DFT results

Formula; Space group; Method; Remark; Result
bismuth scandate (BiScO3); R3c; r²SCAN; with spin-orbit coupling; E_hull (compound itself excluded from the hull) 33 meV per atom
Pd5Tl3; Pmma; r²SCAN; -; "E_hull (compound itself excluded from the hull) 19 meV per atom; DOS at E_F 0.33 per eV per atom"
V16N17; P-6m2; r²SCAN; -; "E_hull (compound itself excluded from the hull) 60 meV per atom; DOS at E_F 0.24 per eV per atom"
scandium molybdenum germanide ScMoGe; Pnma; r²SCAN; -; E_hull (compound itself excluded from the hull) -5 meV per atom
AgGa5Se8; P1; r2SCAN+rVV10; -; E_hull (compound itself excluded from the hull) 7 meV per atom
Ir-Pt-Al compound IrPt2Al2; I4/mmm; r²SCAN; with spin-orbit coupling; E_hull (compound itself excluded from the hull) 35 meV per atom
Ta7Ni18Pd3; P21/m; r²SCAN; -; "E_hull (compound itself excluded from the hull) 36 meV per atom; DOS at E_F 0.46 per eV per atom"
SnGe2Si; I-42d; r²SCAN; -; E_hull (compound itself excluded from the hull) 38 meV per atom